Computed values

Task: estimate the LDA result for the (010) surface of calcium lead telluride CaPb2Te3 [Immm] (slab thickness = 12.8 Å).
Answer: electron affinity 3.61 eV

Q: What does PBEsol give for Ag on the Zn site (AgZn) (site 3 of 3) in zinc molybdenum oxide Zn3Mo2O9 [P2_1/m] (1 of 6 replaced)?
A: The lattice constant a is 7.828 Å, the lattice constant b is 7.111 Å, the lattice constant c is 8.380 Å, the mean distance from the doped site to its 5 nearest neighbours is 2.175 Å and the change in volume per atom is 2.167 %.

Q: What does r2SCAN give for Sb on the Bi site (SbBi) in intermetallic Cs2AuBi [Cmcm] (1 of 8 replaced)?
A: The lattice constant a is 11.87 Å, the lattice constant b is 8.023 Å, the lattice constant c is 7.467 Å, the mean distance from the doped site to its 2 nearest neighbours is 2.658 Å and the change in volume per atom is -0.602 %.

Task: estimate the WC result for the (101) intermetallic ScV2Ga4 surface [I4/mmm] (slab thickness = 16.0 Å).
Answer: density of states within about 0.2 eV of the Fermi level 0.745 states/eV per atom

Task: estimate the PBEsol result for Se on the P site (SeP) (site 1 of 3) in cerium iron phosphide Ce2Fe12P7 [P-6] (1 of 14 replaced).
Answer: lattice constant a 8.949 Å, lattice constant c 3.593 Å, mean distance from the doped site to its 3 nearest neighbours 2.159 Å and change in volume per atom 1.185 %

Q: What does r2SCAN give for a neutral Sb-on-Zr antisite (SbZr) (14-fold site) in zirconium iridium antimonide Zr6IrSb2 [P31m] (27-atom cell, μ_i = μ_i(pure element))?
A: The defect formation energy is 0.89 eV.

Task: estimate the BEEF-vdW result for P on the Se site (PSe) (site 2 of 3) in Pt5Se6Te4 [P-1] (1 of 12 replaced) (remark: doubtful: it includes the strain energy of another functional's geometry).
Answer: substitution energy 0.33 eV

Task: estimate the HSE06 result for neutral interstitial Mn (Mn_i) in RaMnTeO6 [P312] (27-atom cell, μ_i = μ_i(pure element)) (remark: doubtful: it includes the strain energy of another functional's geometry).
Answer: defect formation energy -0.42 eV